Calculated properties

Co2V3Ta (Fmm2) was studied in MACE-MPA-0 (machine-learned potential), where its average volume per atom equals 13.4 A^3/atom.

PdNiCo2 (Pmm2) was studied in DFT (PBEsol), where its volumetric mass density equals 10.15 g cm⁻³, its average nearest-neighbor distance ⟨dNN⟩ equals 2.472 angstrom, its Ni–neighbour distance averaged over the 12 closest atoms equals 2.527 angstrom and its Pd–neighbour distance averaged over the 12 closest atoms equals 2.552 angstrom.

the GaMgSrGe2 (1 0 0) surface (I-4m2) (thickness t = 6.5 Å) was studied in rev-vdW-DF2, where its work function equals 3.98 eV.

A (10-11) film of Nb6Ni7 (about 8 Å thick, with Zr for the outermost Nb) was studied in DFT (PBEsol), where its near-Fermi-level density of states (DOS, window half-width ≈ 0.2 eV) equals 1.142 states/eV per atom.

the CuHfSc (1 1 0) surface (I4mm) (thickness t = 11.1 Å) was studied in r2SCAN meta-GGA, where its theoretical energy band gap equals 0.00 eV.

The point defect Ga_Pt⁰ in Ga3PtBa (I4mm) (relative to the pure elements, supercell of 25 atoms) was studied in optB88-vdW (remark: doubtful: it includes the strain energy of another functional's geometry), where its defect formation energy equals 1.03 eV.

The point defect Pd_Pt⁰ in SnPdPtRh (Pmmm) (supercell size: 32 atoms) was studied in r2SCAN+SOC, where its near-Fermi-level density of states (DOS, window half-width ≈ 0.4 eV) equals 0.752 states/eV per atom.

Within EAM (force field), B2 WMo is found to have a Debye temperature ΘD from the average sound velocity of 405.5 K.

The point defect Te_Cl (site 1 of 2) in GaCuCl2I2 (P1) (1 of 12 replaced) was studied in GW (G₀W₀@r2SCAN), where its theoretical largest Eg near the Fermi energy equals 1.925 eV and its theoretical gap between the highest occupied and lowest unoccupied levels equals 1.733 eV.

Within r2SCAN meta-GGA, Al2Rh2Ni3Ag (P-4m2) (remark: doubtful: it includes the strain energy of another functional's geometry) is found to have a ΔE_mix vs. P-4m2 Al4Ni3Ag and P-4m2 Rh4Ni3Ag of -262.2 meV atom⁻¹.

AuBa2P (R-3m) was studied in DFT (PBEsol), where its theoretical energy band gap equals 0.59 eV.

the Sc5AsSe5 (1 0 0) surface (C2/m) (thickness t = 11.4 Å) was studied in DFT (PBEsol), where its theoretical energy band gap equals 0.00 eV.

The (110) surface of Y5Bi4S (I4/m) (20.4 Å film) was studied in HSEsol (remark: doubtful: it includes the strain energy of another functional's geometry), where its γ_surf equals 0.90 J m⁻².

Within DFT (PBEsol), the point defect V_Cd⁰ (site 2 of 2) in GaCd2AgS2Se2 (Pm) (relative to the pure elements, supercell of 32 atoms) is found to have a defect formation energy of 1.90 eV.

The point defect Co_Rh in PtRhGe (F-43m) (1 of 8 replaced) was studied in r2SCAN+rVV10, where its near-Fermi-level density of states (DOS, window half-width ≈ 0.4 eV) equals 0.368 states/eV per atom.

The point defect Se_S (site 1 of 6) in Sb2S3 (P-1) (1 of 24 replaced) was studied in TM, where its theoretical largest Eg near the Fermi energy equals 1.900 eV and its theoretical gap between the highest occupied and lowest unoccupied levels equals 1.900 eV. As measured, undoped Sb2S3 (Pnma) has a band gap of 1.7 eV (0 K).